First-principles data

Within DFT-HSE06, the Rh interstitial in Si (elemental silicon) (charge +1, spin 1, about Td symmetry, nucleus: Si with 4 Si at 2.33 to 2.40 Å and 1 Rh at 2.48 Å, 2.48 Å from the atom with the most spin, mean of 4 alike) (remark: the isotropic part lacks core polarization) is found to have an eigenvalue of A(²⁹Si) closest to zero of -1.02 MHz, an intermediate-magnitude principal value of the ²⁹Si hyperfine tensor of -13.0 MHz and a ²⁹Si principal hyperfine coupling constant of largest magnitude of -13.0 MHz.